First-principles data

Formula, Symmetry, System, Method, Computed Eg^dir [eV]
ordered W0.25Mo0.75S2, Pmm2, +0.75% biaxial strain in the (010) plane, SCAN, 1.567